- w-InN, W-on-In substitution (W_In), net charge +3 e: PBEsol (remark: from a small supercell, whose images affect the defect strongly) d_NN(W–N) 1.89 Å, interatomic distance r between W and its 2nd–4th closest N atoms 1.90 Å
- HfO2:(Ca,Ta) in the polar Pca2₁ phase, on 3.12% and 6.25% of cation sites respectively, no applied stress, one SQS realization with cell contents Hf29Ta2CaO64: r²SCAN+rVV10 (remark: not checked against measurements) B_H 223 GPa, Hill shear modulus, G_H 118 GPa
- aqueous Si–N cleavage of the SiF3-NHSiF3 cluster model of SiN_x with water as the reactant and H3PO4 as the promoter, extra explicit waters: 3, etchant: 1 M, mechanism: associative: ωB97M-V/C-PCM//B3LYP-D4 (remark: this method missed its lab check; in ωB97M-V/SMD it lies below a neighboring minimum, so is no barrier from that side) ΔG(TS4) vs. separated reactants (H transfer, 25 °C) -10.9 kJ mol⁻¹
- otherwise clean AlAs(110), reaction AsH3(g) + Cl* → AsH2* + HCl(g) (exchange with a surface group; the molecule's H atom bonds to the surface group's Cl atom, and the rest of the molecule stays on the surface) at a surface Al atom, a neighbouring As bears H, 1.36 nm² cell: transition-state theory on HSE06-D3(BJ)//r²SCAN+rVV10 (remark: not checked against measurements; the barrier may be largely the molecule's release from another site; the products lie above the transition state; the saddle may be that of another motion) decadic logarithm of the rate of passage over the barrier (s⁻¹ per empty site) starting from gas at 1 Torr and 400 °C -2.9, decadic logarithm of the rate of passage over the barrier (s⁻¹ per empty site) starting from gas at 1 Torr and 550 °C -1.8, decadic logarithm of the rate of passage over the barrier (s⁻¹ per empty site) starting from gas at 1 Torr and 700 °C -1.1, log10 of the first-order rate constant in s⁻¹ for barrier crossing from the adsorbed state at 400 °C -1.2, log10 of the first-order rate constant in s⁻¹ for barrier crossing from the adsorbed state at 550 °C 1.4, log10 of the first-order rate constant in s⁻¹ for barrier crossing from the adsorbed state at 700 °C 3.1
- tetragonal CuAl2 (I4/mcm), Cd diffusion by exchange with a vacancy, substituting for Al, as a complex with a vacant Al site: r2SCAN (remark: this method missed its lab check; an upper bound) activation energy of diffusion at a fixed vacancy concentration 0.49 eV
- quartz (SiO2) (P3_221), C–F defect pair (C_Si–F_O), total spin moment of 1 μB in the 0 charge state and 0 μB in the -1 charge state, with a metastable structure in the -1 charge state: HISS (remark: it has rearranged away from the named sites; this method missed its lab check) trap level E_t − E_v (0/-1) 7.36 eV, trap depth E_c − E_t (0/-1) 1.61 eV
- amorphous mixed oxide of indium, gallium and zinc in the atomic proportions 5:1:6, O atom (neighbours Ga at 1.84 Å (which has 5 O), Zn at 1.99 Å (5 O), Zn at 2.06 Å (5 O), In at 2.11 Å (5 O)), sample 5, generated by quenching, no defect introduced, smeared by 1 eV, energy axis anchored to the peak position measured for ZnO: r²SCAN with half a core hole (remark: not checked against measurements; a learned potential made the glass) X-ray absorption cross-section σ at O K-edge peak 1 of 3 1.20 Mb, maximum cross-section σ_max of O K-edge absorption peak 2 of 3 0.72 Mb, O K-edge absorption cross section at the 3rd of 3 peaks 0.80 Mb
- splitting of chemisorbed Al(CH3)F2 into adsorbed Al(CH3)F and a fluorine adatom on Al-terminated Ni2Al3(10-11): rev-vdW-DF2 (remark: this method puts whole depositions too far uphill) reaction energy with each species adsorbed separately 0.42 eV
- Ru diffusion in bulk Cu: r2SCAN (remark: this method missed its lab check) Ru_Cu–V_Cu pair migration barrier 1.26 eV
- slab model of the tetragonal Hf0.5Zr0.5O2 (112) surface (P42/nmc, free-standing, 8 cation layers), indexed with a = 3.6 Å, b = 3.6 Å, c = 5.2 Å, alternating Hf/Zr layers, coverage of 1 NH3 per 37 Å² surface cell on each side: PBEsol on r²SCAN+rVV10 geometries (remark: not checked against measurements) energy of the parent bulk crystal relative to the bulk monoclinic (P21/c) phase 106.6 meV per cation
- gaseous RhBrCl2: PW6B95-D3(BJ)//ωB97X-D3(BJ) (remark: a ground state's spin is unsure) E_T − E_S -6.7 kJ mol⁻¹, energy of the quintet relative to the singlet 21.5 kJ/mol
- S in place of one Si atom in the top plane of the Si/Ti-terminated TiSi(210) surface, axes b < c < a: rev-vdW-DF2 Δz of S from the topmost clean-surface atoms (positive outward) -0.07 Å, deviation of the sulfur atom from the regular lattice position 0.17 Å, distance from the sulfur atom to its nearest titanium neighbor 2.44 Å, distance from the sulfur atom to its nearest silicon neighbor 2.63 Å, Bader effective charge of S -1.24 e, maximum atomic displacement d_max in the host 0.13 Å